Calculated properties

At the r2SCAN, for the best-conducting or the mean polarisation level, NbMo5 [Cmmm] (wavelength: 633, thickness: 10) (remark: above a zero of ε1 at 3.12 eV that is too damped to count) shows a lowest plasmon excitation energy (polarization-averaged or polarized along the best-conducting direction) of 11.13 eV.